First-principles data

Na3NbO4 in C2/m, (31-1) surface by r2SCAN+rVV10 (remark: may be polar) → γ_surf 1.06 J m⁻²
trigonal Y8BiSc18N27 in P-3m1, #164, (02-21) surface plane by r2SCAN meta-GGA → γ_surf 1.48 J m⁻²